Calculated properties

Compound & Symmetry & System & Theory & Result \\
\hline
W$_{6}$Fe$_{7}$ & R$\bar{3}$m & - & r2SCAN & density ρ 14.42 g/cm3; energy relative to the most stable decomposition products 129 meV/atom; E$_{coh}$ 6.06 eV per atom; N(E$_{F}$) 0.90 per eV per atom \\
Mg$_{6}$Ge$_{2}$Si & Immm & - & HSE06 & total magnetic moment per atom 0.00 μ_B/atom \\
ordered Hf$_{0.5}$Zr$_{0.5}$ & P4/mmm & ISPIN = 1 & r2SCAN & ΔE$_{f}$ 0.08 eV per atom \\
TaRh & P4/mmm & (201) face & PBEsol & electron work function 4.56 eV \\
Ti$_{53}$InC$_{27}$N$_{27}$ & P1 & - & r2SCAN & total magnetic moment per atom 0.00 μ_B/atom \\
CrOF & Pmn2$_{1}$ & - & r2SCAN+U+rVV10 & total magnetic moment per atom 0.00 μ_B/atom \\
SnSe15O32 & Cm & carriers: electrons & HSE06 with spin-orbit coupling where it matters, at 300 K & m*$_{DOS}$,e (HSE06) 2.26 mₑ \\
ordered Cu$_{2}$Cd$_{0.5}$Zn$_{0.5}$SnS$_{4}$ & P$\bar{4}$2m & - & HSE06 & calculated SOC-corrected band gap 1.13 eV \\
Ga$_{4}$SnSb$_{2}$Te & I$\bar{4}$ & - & r2SCAN & total magnetic moment per atom 0.00 μ_B/atom \\
InAs & - & lithium substitutional on indium & the study of a defect (r2SCAN+rVV10, against HSE06's band edges) & energy of formation of the defect with the Fermi energy at the gap centre, in the growth limit that favours it 1.70 eV \\
Mg2Cd3Se5 & I-4m2 & Ag on Mg's site & the study of a defect (r2SCAN+rVV10, against HSE06's band edges, with one trapped carrier's self-interaction removed) & energy of formation of the defect with the Fermi energy at the gap centre, in the growth limit that favours it 0.62 eV \\
Ca8CrMo15O32 & C2/m & - & r2SCAN+U & density ρ 5.10 g/cm3; energy relative to the most stable decomposition products 37 meV/atom \\